Crystal & Symmetry & Case & Method & Remark & Result \\
\hline
wurtzite GaN & P63mc & F on N's site next to Zn on Ga's site, charge 0, spin 1/2, about C1 symmetry, nucleus: Ga with 3 N at 1.95 to 1.96 Å, with the most spin & r2SCAN on HSE06 geometries & this charge is never the stable one & quadrupole coupling eQVzz/h of ⁶⁹Ga 24.6 MHz; net spin on the atom (in its Voronoi cell) 0.377 electrons \\
rhombohedral perovskite lanthanum aluminate & - & Ca-on-La substitution, charge -1, atom: O with 2 Al at 1.89 Å, 1 Ca at 2.50 Å and 3 La at 2.65 to 2.86 Å, 2.5 Å from the defect & HSE06 ΔSCF on r2SCAN geometries & such values missed their lab check & core-level O 1s binding-energy shift (relative to the perfect crystal) -0.23 eV \\
(110) surface of germanium with one F atop every top-layer Ge atom & - & etch step (*Ge)GeF3 + Cl2(g) → *GeCl + GeClF3(g) (Cl2 breaking the last Ge-Ge back bond; once the site has reacted with 2 F2), surface area of 1.36 nm² per cell & r2SCAN+rVV10 & - & zero-point correction to the reaction energy (from the separated reactants to the separated products) 0.02 eV \\
adsorbed GaCl$_{3}$ on Si(111):H with every surface Si site bearing one H & - & 0.87 intact molecules per nm² & rev-vdW-DF2//r2SCAN+rVV10 & not checked against measurements; counts from the monomer, though the vapour can be largely dimers & adsorption energy (negative if bound) -0.53 eV \\
gas-phase protolysis Rh(EtCp)(chd) + HCOOH → Rh(HCOO)(chd) + EtCpH & - & EtCpH: 1-ethylcyclopentadiene, chd: 1,3-cyclohexadiene & r2SCAN-D4//ωB97X-D3(BJ) & the same calculation in ωB97M-V missed its lab check on transition metals' reaction enthalpies & reaction enthalpy at 298 K 88.0 kJ/mol \\
hexagonal lanthanum oxide & - & H at an interstitial site neighboring interstitial O, charge +1, at a 6-fold site of O, C1 symmetry, atom: the defect's H, with 1 O and 3 La as neighbours & DFT (r2SCAN) & - & single-atom (Einstein) wavenumber (stiffest axis, with all other atoms held) 3409 cm-1; single-atom (Einstein) wavenumber (middle axis, with all other atoms held) 1125 cm-1; single-atom (Einstein) wavenumber (softest axis, with all other atoms held) 525 cm-1 \\
the aqueous equilibrium [Y(C2H3O2)(H2O)6]²⁺ ⇌ [Y(C2H3O2)(OH)(H2O)5]⁺ + H⁺ & - & ligand, in any protonation state: acetate & PBE0-D3(BJ)/SMD//B3LYP-D4 with no outer waters and a literature proton hydration energy & the same calculation in ωB97M-V/SMD missed its lab check; the method's mean absolute error on like measurements is 4.1 log units & pKa at 25 °C 9.8 \\
β-Si$_{3}$N$_{4}$(0001) covered with NH$_{2}$ (6.0 nm⁻²) and NH (6.0 nm⁻²) & - & band of the N-H stretch of NH bonded to two Si (one mode per cell) at the reacting site after the step N-H* + Hf(OMe)4 → N-Hf(OMe)3* + MeOH, in-plane cell area of 1.5 nm² & rev-vdW-DF2 & such values missed their lab check in r2SCAN+rVV10; the product may have lower forms & harmonic wavenumber 3402 cm-1 \\